With PET-OMat-S (machine-learned potential), we obtain for Hg substituting for In in Mg5PdIn (P4/mmm) (1 in 4) a substitution energy of -0.24 eV.
With SCAN+rVV10, we obtain for O_N (site 2 of 7) in YSc5AlN7 (Cm) (1 of 14 replaced) (remark: doubtful: it includes the strain energy of another functional's geometry) a substitution energy of -3.01 eV.
Calculations on Au substituting for Nb (5-fold site) in Ba2Nb5O9 (P4/mmm) (1 in 10) with DFT (PBEsol) yield a substitution energy of 4.46 eV.
Calculations on Na_Si in B2 RuSi (1 of 16 replaced) with MACE-MPA-0 (machine-learned potential) yield a substitution energy of 2.00 eV.
Calculations on Si_As in Sr5BiAs2 (Fmmm) (1 of 8 replaced) with r2SCAN meta-GGA yield a substitution energy of 2.36 eV.
Calculations on Sn_Al (site 1 of 5) in Ti3Ru8Al5 (I4mm) (1 of 10 replaced) with PET-OMAD-S (machine-learned potential) yield a substitution energy of 0.76 eV.
With HSE06 hybrid DFT, we obtain for Nb_Ga in V2GaC (P63/mmc) (1 of 8 replaced) a substitution energy of 0.54 eV.
With r2SCAN+rVV10, we obtain for I_Se (site 2 of 3) in Hg6SSe5 (C2) (1 of 15 replaced) (remark: doubtful: it includes the strain energy of another functional's geometry) a substitution energy of 0.59 eV.
Calculations on Pb_Ti in LiNbO3-type ZnTiO3 (R3c) (1 of 8 replaced) with HSE06 hybrid DFT yield a substitution energy of 7.80 eV.
With HSE06 hybrid DFT, we obtain for Ni_Pd in Pd2Cu3 (C2/m) (1 of 12 replaced) a substitution energy of 0.87 eV.
Calculations on Ni substituting for Pt (next to 8 Pt and 4 V) in TiVPt6 (P4/mmm) (1 in 24) with r2SCAN+rVV10 (remark: doubtful: it includes the strain energy of another functional's geometry) yield a substitution energy of 0.52 eV.
With mBEEF, we obtain for N_S (next to 3 Mo) in ordered W0.5Mo0.5STe (R3m) (1 of 8 replaced) (remark: doubtful: it includes the strain energy of another functional's geometry) a substitution energy of 1.61 eV.
Calculations on Ag substituting for Pb in pyrite-type PbO2 (Pa-3) (1 in 8) with mBEEF (remark: doubtful: it includes the strain energy of another functional's geometry) yield a substitution energy of 4.10 eV.
Calculations on Ti_Co in Mn2CoGa (F-43m) (1 of 8 replaced) with DFT (PBEsol) (remark: doubtful) yield a substitution energy of 0.86 eV.
With MACE-MPA-0 (machine-learned potential), we obtain for Hf_Zr (site 3 of 3) in Zr3TaWC5 (R3m) (1 of 12 replaced) (remark: doubtful: the result may have an error that comes from the set-up or the analysis) a substitution energy of -0.31 eV.
Calculations on In_Ge (site 10 of 12) in ordered Sn0.25Ge0.75 (Cm) (1 of 36 replaced) with PET-OMat-S (machine-learned potential) yield a substitution energy of 0.30 eV.
Calculations on Ga substituting for Si (site 1 of 2) in Ti2SiMoC4 (P3m1) (1 in 6) with r2SCAN+rVV10 (remark: doubtful: it includes the strain energy of another functional's geometry) yield a substitution energy of 0.55 eV.
Calculations on Sn substituting for Ga (site 2 of 3) in Sr2Ga3Al (P-6m2) (1 in 12) with BEEF-vdW (remark: doubtful: it includes the strain energy of another functional's geometry) yield a substitution energy of -0.16 eV.
With DFT (PBEsol), we obtain for Fe substituting for Mg in MgC2 (P42/mnm) (1 in 16) a substitution energy of 2.38 eV.
With OFR2, we obtain for P_Te (site 3 of 3) in Zr5Te6 (P-3m1) (1 of 18 replaced) (remark: doubtful: it includes the strain energy of another functional's geometry) a substitution energy of -0.05 eV.
Calculations on As_P (site 2 of 4) in SrP3 (C2/m) (1 of 24 replaced) with DFT-LDA (remark: doubtful: it includes the strain energy of another functional's geometry) yield a substitution energy of 0.33 eV.
Calculations on Pb substituting for Sc in Sc6TeO12 (R-3) (1 in 12) with DFT (PBEsol) (remark: doubtful: the cell isn't fully relaxed) yield a substitution energy of 7.89 eV.
With HSE06 hybrid DFT, we obtain for P_Sb in famatinite (Cu3SbS4) (1 of 4 replaced) (remark: doubtful: it includes the strain energy of another functional's geometry) a substitution energy of -0.45 eV.
With r2SCAN meta-GGA, we obtain for B substituting for N (next to 6 Nb) in ZrNb3N4 (P-6m2) (1 in 16) a substitution energy of 1.89 eV.